According to r²SCAN, W2Ru3Ga (P4/mmm) has an interband ε2 (0.5 eV) of 31, an interband ε2 (0.75 eV) of 27, an interband ε2 (1 eV) of 24, an interband ε2 (1.25 eV) of 23, an interband ε2 (1.5 eV) of 25 and an interband ε2 (2 eV) of 35. At the r²SCAN level, BaHfCuAs3 (Cmcm) shows a formation energy of -0.9 eV/atom. At the HSE06 level, ZnBa₃Te₂O₉ (P3̄m1, trigonal) shows a computed band gap with spin-orbit coupling of 0.00 eV. According to r²SCAN, Zn₃AuCa₄ (Pmm2, orthorhombic) has a unscreened plasma energy of free electrons of 4.55 eV, a least unscreened plasma energy over polarisations of 3.31 eV, a lowest plasmon of 4.05 eV, a width of clear window above plasmon of 0.00 eV, a plasmonic quality −ε1/ε2 at 633 nm of 1.6 and a sunlight absorbed by an opaque piece of 27 %. According to r²SCAN, YbNaRb₂F₆ (R3̄, rhombohedral) has a field gradient Vzz (Rb) of 0.27 ×10²¹ V/m², a field gradient's asymmetry (Rb) of 0.01, a quadrupole coupling size (Rb) of 0.877 MHz, a highest NQR line (Rb) of 0.438 MHz, a field gradient Vzz (Na) of 0.022 ×10²¹ V/m² and a field gradient's asymmetry (Na) of 0.03. At the r²SCAN level, Ni₃CaB₂ (P6/mmm, hexagonal) shows an electrons per atom (filled shells, Ni 3d) of 8.8, a band centre from the Fermi level (filled shells, Ni 3d) of -2.71 eV, an electrons per atom (filled shells, B 2p) of 2.8 and a band centre from the Fermi level (filled shells, B 2p) of -4.10 eV. At the r²SCAN level, Au₂AgCa (Cmcm, orthorhombic) shows a reflectance (450 nm) of 69 %, a reflectance (550 nm) of 77 %, a reflectance (633 nm) of 78 % and a reflectance (650 nm) of 78 %. At the HSE06 level, ReSrBaN₃ (P6₃/mmc, hexagonal) shows a computed least direct gap of 3.69 eV, a computed band gap with spin-orbit coupling of 3.51 eV and a computed least direct gap with spin-orbit coupling of 3.62 eV. At the r²SCAN+rVV10 shifted to the HSE06 gap level, SrUSn2S6 (R3) shows a refractive index at long wavelengths of 3.09, an electronic permittivity of 9.53, a refractive index at 589 nm of 2.58, a birefringence at long wavelengths of 0.331, a birefringence at 589 nm of 0.609 and an onset of direct absorption at 1 per μm of 1.51 eV. According to r²SCAN, HfMoCo4 (F-43m) has a unscreened plasma energy of free electrons of 2.61 eV, a lowest plasmon of 9.40 eV, a plasmonic quality −ε1/ε2 at 633 nm of 0.09, a sunlight absorbed by an opaque piece of 35 %, a daylight through a 10 nm film of 17 % and a mean interband ε2 from 800 to 2500 nm of 68. At the r²SCAN level, TiGaSbO₆ (P4₂nm, tetragonal) shows a bulk modulus of 221 GPa. At the r²SCAN+rVV10 level, SnAlAgTe₄ (I4̄, tetragonal) shows a shear modulus of 15.2 GPa, a Young's modulus of 39.0 GPa, a Poisson ratio of 0.29, a density of 5.50 g/cm³, a hydrostatic bulk modulus of 30.1 GPa and a universal anisotropy index of 1.1.